Calculations on a neutral Ag vacancy in LaAgSe (Pnma) (Ag-rich) with r²SCAN yield a formation energy of 0.83 eV.
Calculations on a (10-14)-oriented surface of PaMnRu2 (R-3m) with r²SCAN yield a workfunction of 3.92 eV.
Calculations on a (102)-oriented surface of ordered AcGa0.5Al0.5O3 (P4/mmm) with r²SCAN yield a γ_surf of 1.44 J/m^2.
Calculations on alpha-Sn (Fd-3m) with r²SCAN+rVV10 yield a formation enthalpy of 0.00 eV atom⁻¹. In experiments on Sn (Fd-3m), the formation enthalpy is -2.09 kJ/mol (grey, 298 K, relative to white Sn).
With r²SCAN+D4, we obtain for Pt2GaGeSe8 (C2/m) an average volume per atom of 21.4 A^3/atom.
Calculations on the (100) surface of Mg2Cd3TeSe4 (I-4m2) with r²SCAN+rVV10 yield a γ_surf of 0.50 J/m^2.
With r²SCAN+rVV10, we obtain for CsKZnPH (Cmc21) an average volume per atom of 25.8 A^3/atom.
With r²SCAN+rVV10, we obtain for RhSiTe (Pbca) a formation enthalpy of -0.57 eV atom⁻¹.
Calculations on Ca4PtGe3 (Imm2) with r²SCAN yield a crystal density of 4.82 g/cm³, a signed distance to the hull of all other phases (positive above) of 26 meV per atom, a cohesive energy per atom of 4.03 eV atom⁻¹ and a DOS(E_F) of 0.34 per eV per atom.
Calculations on (NH4)2ThW6(S2)6(S6)S2Br8Cl6 (P-1) with HSE06+D3 yield a formation enthalpy of -0.64 eV atom⁻¹.
With HSE, we obtain for Ba11As4Se5 (C2) a computed energy band gap of 1.81 eV.
With HSE, we obtain for Na2TiGeO5 (P4/nmm) a magnetic moment per atom of 0.00 μB/atom.
With HSE, we obtain for SrMg2As2 (Pnma) a HSE06 hole complexity factor of 1.1, a HSE06 hole effective mass along the lightest direction of 0.52 mₑ, a largest eigenvalue of the HSE06 hole effective mass tensor of 2.62 mₑ, a HSE06 minimum direct VB1–VB2 splitting near the VBM of 0.06 eV, an assured hole Fermi surface complexity factor (HSE06) of 1.1 and an assured m*_DOS,h (HSE06) of 0.92 mₑ.
With r²SCAN, we obtain for CsSbSe2 (P-3m1) a formation enthalpy of -0.77 eV atom⁻¹.
Calculations on Nb8Co7Ge8 (F-43m) with r²SCAN yield a bulk modulus of 186 GPa.
Calculations on La11Se8S8 (C2) with r²SCAN yield a magnetic moment per atom of 0.00 μB/atom.